Calculated properties

BiXeF9 (space group P-1) was studied in r2SCAN+rVV10, where its gap slope with pressure equals -56.4 meV/GPa, its computed gap slope with log volume equals 1.02 eV, its computed least direct gap slope with log volume equals 1.09 eV and its hydrostatic bulk modulus equals 18.2 GPa.

Within DFT (r2SCAN), In2NpCl3F3 (space group Amm2) is found to have an electron mass (along a) of 50 m_e.